Calculated properties

- diamond cubic Si (Fd-3m), Se on Si's site next to a vacancy of Si, charge +1, spin 1/2, about Cs symmetry, nucleus: Si with 4 Si at 2.36 Å, 3.81 Å from the atom with the most spin: DD-PBE0 on HSE06 geometries (remark: the isotropic part lacks core polarization) Fermi-contact hyperfine coupling a for silicon-29 -22.7 MHz, ²⁹Si dipolar hyperfine coupling T (A∥ = a_iso + 2T) -4.73 MHz
- a-HfO₂ slab with 6.7 surface OH per nm², reaction O-[C3H9Si]* + HfCp(NMe2)3 → O-Hf(C5H5)(NMe2)2* + [C3H9Si]NMe2 (HfCp(NMe2)3 = (cyclopentadienyl)tris(dimethylamido)hafnium) at a full inhibitor layer of (dimethylamino)trimethylsilane (bound by SiMe3(NMe2) + H* → SiC3H9* + C2H7N; 2.5 per nm²), less one molecule per cell,, 1.19 nm² supercell, gas pressure 10 Pa: transition-state theory on ωB97M-V//r2SCAN+rVV10 (remark: not checked against measurements; from a constrained structure, not a true saddle; one patch of a glass that a learned potential made; other bonds change too; the true top may be higher; with estimated vibrations) common logarithm of the net per-site reaction rate in s⁻¹ at 150 °C, competition from other reactions ignored -11.9, common logarithm of the net per-site reaction rate in s⁻¹ at 250 °C, competition from other reactions ignored -10.5, common logarithm of the net per-site reaction rate in s⁻¹ at 350 °C, competition from other reactions ignored -9.6
- zinc-blende InAs, Ca-for-In substitution (Ca_{In}), charge state -1, free-carrier scattering neglected: PBEsol (partly with r2SCAN force constants) + T-matrix and Boltzmann transport (remark: the same calculation in r2SCAN missed its lab check on dopants that give free carriers; the defect's scattering is probably a little low; the host's gap nearly or wholly closes in this functional) n_defect for a 10% reduction in κL at room temperature 3.4e+18 cm^-3, n_defect for a 50% reduction in κL at room temperature 7.5e+19 cm^-3
- single gas-phase pair of neutral C and Ir atoms, CM-frame energies, classical scattering off the repulsive wall of the lowest electronic state found: scalar-relativistic CCSD(T) (remark: not checked against measurements) cross section for momentum transfer at an energy of 100 eV 2.54 Å², cross section for momentum transfer at an energy of 300 eV 1.60 Å², cross section for momentum transfer at an energy of 1000 eV 0.812 Å², cross section for momentum transfer at an energy of 3000 eV 0.381 Å²
- CCHCH₂CCCHCHC(a) → CCHCH₂CC(a) + CHCHC(a) on the ruthenium (0001) surface: r2SCAN+rVV10//rev-vdW-DF2 (remark: the same calculation in rev-vdW-DF2 missed its lab check) activation energy from the adsorbed reactant 1.15 eV
- cassiterite (SnO₂), F-for-O substitution next to a Ga-for-Sn substitution (F_{O}–Ga_{Sn}), charge state 0: r2SCAN mean Bader charge per atom for 2 O atoms lying 3.2 Å from the defect center -1.29 e, mean Bader charge per atom for 2 O atoms lying 3.9 Å from the defect center -1.29 e, net Bader charge of one tin atom located 4.0 Å from the centre of the defect 2.58 e
- clean Ir(111) surface, surface Ir atom (bonded to 9 Ir, and to 2 C of the adsorbate; 0.1 Å above the adsorbate-free surface's top heavy atom; one of 2 alike) beside intact adsorbed aniline, at a coverage of 0.98/nm²: r2SCAN ΔSCF on r2SCAN+rVV10 geometries (remark: its lab check passed, but had no case like this) Ir 4f7/2 core-level binding energy relative to EF (calibrated against one experimental peak) 60.65 eV, Ir 4f7/2 core-level shift with respect to the substrate line -0.16 eV, Ir 4f7/2 XPS shift due to initial-state effects, measured from the substrate's own peak -0.36 eV, relaxation contribution to the Ir 4f7/2 chemical shift with respect to the substrate peak 0.20 eV
- clean α-Al₂O₃(0001), Ga atom (bonded to 3 C, and to O of the surface) of intact adsorbed GaMe3, at a coverage of 0.73/nm²: HSE06 ΔSCF on r2SCAN+rVV10 geometries (remark: its lab check passed, but had no case like this; its calibration, in a metal, may not carry over; at best metastable, as a reacted form is lower) Ga 2p3/2 core-level binding energy (CLBE, from the surface's pre-adsorption vacuum level, aligned to one measured peak) 1122.71 eV
- reaction Al(dmap)I2* → Al(dmap)I* + I* on Al-terminated θ-CuAl2(001), dmap: 1-dimethylamino-2-propoxide: optB88-vdW//rev-vdW-DF2 (remark: this method puts whole depositions too far uphill) reaction energy at infinite separation of the adsorbed species 0.03 eV
- Al3Sc (Pm-3m), L12 structure, in tension along [100], other stresses relaxed: r2SCAN (remark: not checked against measurements; in r2SCAN an instability sets in before the peak) critical engineering strain εc at peak tensile stress 30 %
- amorphous In-Ga-Zn-O (In:Ga:Zn = 1:3:6), Ga atom (bonded to 4 O; 3.27 Å from the defect) at interstitial H (charge -1; as H on metal; nearest metals Zn at 1.6 Å, Ga at 2.4 Å, Zn at 2.8 Å, Zn at 2.9 Å and Zn at 3.0 Å): HSE06 on r2SCAN geometries (remark: such values missed their lab check; a learned potential made the glass; usually not the lowest form at this charge) C_Q(⁷¹Ga) 15.8 MHz
- clean W(110) surface, reaction SiPh(OMe)3 → C9H13O3Si* + H* (by C-H scission; SiPh(OMe)3 = trimethoxy(phenyl)silane), 1.13 nm² surface unit cell: optB88-vdW//r2SCAN+rVV10 (remark: not checked against measurements) ΔEr for forming the adsorbed products from the non-interacting reactants -3.85 eV
- gas-phase dissociative electron attachment e⁻ + TiCpF2 → TiCpF⁻ + F: r2SCAN-D4//ωB97X-D3(BJ) (remark: not checked against measurements; a ground state's spin is unsure) thermochemical reaction threshold ΔE(0 K) 5.70 eV
- Ru(PF₃)₄* → Ru(PF₃)₃* + PF₃* on Al-terminated RuAl(100): r2SCAN+rVV10//rev-vdW-DF2 (remark: this method puts whole depositions too far uphill; an adsorbate has partly split) reaction energy at infinite separation of the adsorbed species -1.96 eV
- the reaction SiOC(CH3)(CHC(CH3)(O))* → acac* + Si* on Si-terminated IrSi(011) (axes b < a < c), acac: acetylacetonate: rev-vdW-DF2 (remark: not checked against measurements) reaction energy at infinite separation of the adsorbed species 0.17 eV
- single Ir atom on suspended 1H-MoS₂ monolayer with a nearest opposite-face pair of S vacancies at 2% biaxial tension: rev-vdW-DF2 on r2SCAN+rVV10 geometries (remark: the same calculation in r2SCAN+rVV10 missed its lab check) binding energy at the most stable site, relative to the free atom (positive = bound) 5.96 eV, saddle-point energy for permeation relative to the free atom -5.22 eV, ΔE at the most stable site, relative to an adatom on the defect-free sheet -2.40 eV, energy at the top of the pass-through path measured from the adatom state on the pristine monolayer -1.65 eV
- AlH₂Cl* → AlHCl* + H* step on the Al-terminated γ-TiAl(110) slab: RPBE//rev-vdW-DF2 (remark: a bond is so stretched that an adsorbate may be little more than its pieces) activation energy from the adsorbed reactant 0.14 eV
- clean ZrN(100) surface with an adsorbed Pt_5 cluster, most stable cluster geometry obtained, surface reaction not included: RPBE (remark: the same calculation in r2SCAN+rVV10 missed its lab check; a larger cell may hold a lower, longer shape) −E_form per atom of the adsorbed cluster, relative to isolated adatoms (positive = stable) 0.27 eV, E/atom above the bulk metal 0.18 eV, mean adsorption energy per atom relative to free atoms (positive = exothermic) 4.65 eV, fragmentation energy, N → 3 + 2 atoms, both fragments adsorbed 0.68 eV
- amorphous MoO3 with 4.1 OH per nm² (a model of molybdenum's native oxide), reaction Ru(tmm)(CO)3 → Ru(tmm)(CO)2* + CO (Ru(tmm)(CO)3 = tricarbonyl(trimethylenemethane)ruthenium) at a full inhibitor layer of acetic acid (bound by AcOH + OH* → C2H3O2* + H2O; 4.1 per nm²), 1.46 nm² cell, gas at 10 Pa: transition-state theory on HSE06-D3(BJ)//r2SCAN+rVV10 (remark: not checked against measurements; a structure isn't fully relaxed; from a constrained structure, not a true saddle; one patch of a glass that a learned potential made; the reference layer relaxed to a lower form; with estimated vibrations) Arrhenius activation energy of the surface reaction starting from the adsorbed state at 250 °C 1.67 eV, log10 of the rate constant from the adsorbed state in s⁻¹ at 250 °C -2.6, log10 of the back-reaction rate constant in s⁻¹ at 250 °C 8.2
- single gas-phase pair of neutral Zr and Os atoms, lowest electronic state found, relative to the separated-atom limit: scalar-relativistic LDA (remark: not checked against measurements; lacks spin-orbit coupling, which matters here) interatomic potential energy U(r) at r = 1.1 Å 128.3 eV, interatomic potential energy U(r) at r = 1.2 Å 74.32 eV, interatomic potential energy U(r) at r = 1.3 Å 40.95 eV, interatomic potential energy U(r) at r = 1.4 Å 20.24 eV, interatomic potential energy U(r) at r = 1.5 Å 7.483 eV, interatomic potential energy U(r) at r = 1.6 Å -0.202 eV
- sudburyite (PdSb), cell and coordinates from the r²SCAN meta-GGA: LAK + Boltzmann transport with a constant relaxation time (remark: the same calculation in r2SCAN missed its lab check on Hall coefficients for a constant mean free path) ordinary Hall coefficient for B ∥ a and ωcτ ≪ 1 at 295 K (RH < 0 for electrons) 0.423 ×10⁻¹⁰ m³/C, low-field ordinary RH (295 K, H ∥ c) -1.14 ×10⁻¹⁰ m³/C, ordinary Hall effect (OHE) coefficient averaged over orientations at 295 K (weak field, negative for electrons) -0.100 ×10⁻¹⁰ m³/C
- clean Mo(110) surface, Cl atom (in AlCl; bonded to Al) of reacted AlCl3 (split into AlCl (on Mo) and 2 × Cl (on Mo)), at a coverage of 0.89/nm²: r2SCAN+rVV10 (remark: other products may be lower) Cl–Al bond length 2.10 Å, height above the topmost non-hydrogen atom of the adsorbate-free surface 4.1 Å
- bare anatase TiO2(101): HSE06//r2SCAN+rVV10 (remark: a thin slab's edges, which may be those of its other face) valence-band maximum (VBM) referenced to the vacuum level -8.47 eV, CBM energy relative to vacuum -4.59 eV
- adsorbed OH on Ni(111): rev-vdW-DF2 Bader net charge Q_ads -0.53 e, ΔWF on adsorption, 0.85 nm² per adsorbate -0.55 eV, highest harmonic vibrational frequency of the adsorbate 3640 cm-1
- amorphous InGaZnO4 of low density (5.24 g/cm³), Zn atom (bonded to 4 O at 1.92 to 2.22 Å), defect-free, quenched sample 2: r2SCAN with semicore states (remark: such values missed their lab check; a learned potential made the glass; the sign means little, as η is near 1) ⁶⁷Zn quadrupole coupling C_Q (eQV_zz/h) 28.7 MHz
- β-Si₃N₄(0001) (NH₂: 6.0 nm⁻², NH: 6.0 nm⁻²), band of the wag of CH2 bonded to two C (one mode per cell) at the reacting site after the step N-H* + Si(nPr)Cl3 → N-Si(nPr)Cl2* + HCl, 1.5 nm² supercell: PBEsol (remark: such values missed their lab check in r2SCAN+rVV10; the product may have lower forms) ω_harm 1307 cm-1
- dried amorphous SiO2, with strained, exposed Si and 1.4 free OH per nm², reacted Ta(NMe2)5 (split into C8H24N4Ta (on O) and C2H6N (on Si)), coverage 0.69 per nm²: r2SCAN on r2SCAN+rVV10 geometries (remark: one small patch, and a learned potential made the glass; the surface is metastable, as it has a lower form; other products may be lower) ΔE_vac (adsorbate-covered minus adsorbate-free surface) -0.93 eV
- electron-induced loss of a singly charged iodine cation from gas-phase IrO₂I leaving neutral IrO₂ and 2 free electrons: PBE0-D3(BJ)//ωB97X-D3(BJ) (remark: not checked against measurements; includes a large, rough spin-orbit shift) thermochemical reaction threshold ΔE(0 K) 12.99 eV
- Al (Fm-3m), cleavage through a sheet of interstitial N in the (111) plane, 3.63 N per nm² or 1 per 4 primitive cells of the plane, neutral cell, cut between atomic planes 2.30 Å apart: RPBE on rescaled r2SCAN geometries (remark: not checked against measurements) change in work of separation per N solute atom vs. the undoped crystal, without surface relaxation -0.30 eV, rigid-block cohesive strength estimated at the separation of maximum traction in r2SCAN 12.2 GPa, relative change in peak traction compared with the pure crystal, estimated at the r2SCAN peak opening 13.1 %
- reaction SiCl3CH3* → SiCl2CH3* + Cl* on Si-terminated ZrSi2(021) (axes c < a < b): RPBE//rev-vdW-DF2 (remark: DFT didn't follow the whole path; the reactant is unbound in this method, so this means little) activation energy from the adsorbed reactant 0.79 eV
- amorphous In-Ga-Zn-O (In:Ga:Zn = 2:2:1), O atom (bonded to 1 In, 2 Ga and 1 Zn; 3.52 Å from the defect) at interstitial H (charge +1; as a hydroxyl; nearest metals Ga at 2.4 Å, Zn at 2.6 Å, In at 2.7 Å, Ga at 2.8 Å and In at 2.9 Å): HSE06 on r2SCAN geometries (remark: such values missed their lab check; a learned potential made the glass) ¹⁷O C_Q -2.54 MHz
- gas-phase silylation reaction AlH(CH₃)₂ + SiHCl₃ → AlH(SiCl₃)(CH₃) + CH₄: transition-state theory with Eckart tunneling on ωB97M-V//ωB97X-D3(BJ) (remark: not checked against measurements) log10 rate constant (cm3 molecule-1 s-1, 100 °C, high-P limit) -31.8, log10 rate constant (cm3 molecule-1 s-1, 200 °C, high-P limit) -28.3, log10 rate constant (cm3 molecule-1 s-1, 300 °C, high-P limit) -25.9, log10 rate constant (cm3 molecule-1 s-1, 400 °C, high-P limit) -24.1